At the SevenNet-0 (machine-learned potential) level, a manganese atom occupying a molybdenum lattice site in beta-molybdenum digermanide (sublattice concentration 1/9) shows a substitutional energy of 1.2 eV. At the GGA-PBEsol level, ordered RhAl1.5In1.5 in Pmc21, orthorhombic shows a ΔHf of -0.4 eV/atom. According to r²SCAN, ZrFe4P2 in P42/mnm, tetragonal has a DOS within ~0.4 eV of EF of 0.723 states/eV per atom, a spin polarization around the Fermi energy of -14.49 % and a maximum spin magnetic moment on a single atom of 1.841 Bohr magnetons. According to r²SCAN, a zirconium atom occupying a lutetium lattice site (site 3 of 4) in Sr3Lu4O9 in R3, rhombohedral (sublattice concentration 1/8) has a theoretical largest eigenvalue gap in the neighborhood of the Fermi level of 2.933 eV and a theoretical ε(lowest unoccupied) − ε(highest occupied) of 0.634 eV. According to GGA-PBEsol, the (100) surface of SrMnNiGe2 in I-4m2 (8.3 Å film) has a work function φ of 3.8 eV. According to HSEsol, Ba2CaRuFe2O9 in P-3m1, trigonal has a DOS within ~0.4 eV of EF of 0.077 states/eV per atom, a spin polarization around the Fermi energy of 97.28 % and a maximum spin magnetic moment on a single atom of 3.886 Bohr magnetons. At the GGA-PBEsol level, a neutral Mo vacancy (next to 6 Ge and 4 Si) in WMo2Ge3Si3 in Cm (27-atom cell) shows a DOS within ~0.4 eV of EF of 0.187 states/eV per atom. According to HSE, Sc4Zr2Al2SiC in I4/mmm, tetragonal (remark: doubtful: it includes the strain energy of another functional's geometry) has a mixing energy relative to Sc2ZrAlC and Sc2ZrAlSi in the P4/mmm structure of -1.638 meV/atom. According to r2SCAN+D3(BJ), a neutral vacancy on the tungsten sublattice (site 1 of 2) in W2TiVO8 in Imm2, orthorhombic (periodic cell with 36 atoms) has a DOS within ~0.4 eV of EF of 0.246 states/eV per atom, a spin polarization around the Fermi energy of 48.54 %, a net spin magnetization integrated over the cell of 6.899 Bohr magnetons and a maximum spin magnetic moment on a single atom of 1.758 Bohr magnetons. At the r2SCAN+rVV10 level, a nanosheet of ordered MoSSe0.5Te0.5 (remark: doubtful) shows an ionization potential (IP) of 5.3 eV. At the vdW-DF2 level, ordered Hf0.25Zr0.75InN2 in I4mm, tetragonal shows a DOS within ~0.4 eV of EF of 0.199 states/eV per atom. According to HSE06@PBE, Zn2CdS3 in Cmc21, orthorhombic has a theoretical electronic band gap of 2.8 eV. According to WC, LaScP2 in R-3m, rhombohedral (remark: doubtful: it includes the strain energy of another functional's geometry) has a ΔHf of -1.5 eV/atom. At the HSE level, an indium atom occupying a tungsten lattice site in WB (tungsten monoboride) in C2/c, monoclinic (sublattice concentration 1/14) shows a DOS within ~0.4 eV of EF of 0.298 states/eV per atom. At the BEEF-vdW level, a germanium atom occupying a silicon lattice site in CaLaGaSi in Amm2, orthorhombic (sublattice concentration 1/7) (remark: doubtful: it includes the strain energy of another functional's geometry) shows a substitutional energy of -0.3 eV. At the GGA-PBEsol level, the (110) surface of RuCoGa2 in Fm-3m (4.1 Å film) shows a work function φ of 4.7 eV. At the r2SCAN+D3(BJ)-ATM level, the (101) face of LaAgOSe in P4/nmm, tetragonal (film thickness 11.2 Å) shows an ionization potential (IP) of 3.2 eV. At the optB88-vdW level, a silver atom occupying a tungsten lattice site in beta-tungsten diphosphide (Ag doping level: 8.33%) (remark: doubtful: the average over energy may be far from the value at the Fermi level itself, and can even change the other way) shows a DOS within ~0.4 eV of EF of 0.241 states/eV per atom. At the r²SCAN level, an indium atom occupying an antimony lattice site in Y2Pd6Sb3 in P31m, trigonal (sublattice concentration 1/9) shows a cell length a of 7.650 angstrom, a lattice constant c of 4.463 angstrom, an average distance from the impurity site to the 5 nearest atoms of 2.621 angstrom and a relative change in mean atomic volume of -0.218 %. According to SCAN+rVV10, Ge substituting for Si in LaRu2Si2N in I4/mmm (25% Ge) has a DOS within ~0.4 eV of EF of 0.359 states/eV per atom. At the HSE level, MgVGe in P4/nmm, tetragonal (remark: doubtful: it includes the strain energy of another functional's geometry) shows a ΔHf of -0.3 eV/atom. According to r2SCAN+rVV10, TiCo7Al8 in Cmmm (middle pair) (remark: doubtful: the reference from which the result counts may be unsound) has a defect pairing energy (negative when pairing is favourable) of -0.464 eV. According to GGA-PBEsol, RhPdBi4 in P4/mmm has a bulk modulus B of 92 GPa. At the LDA level, a neutral vacancy on the palladium sublattice in Sc4CoPd2Zn in R-3m, rhombohedral (32-atom cell, μi = μi(pure element)) (remark: doubtful: it includes the strain energy of another functional's geometry) shows a ΔEf of 2.6 eV.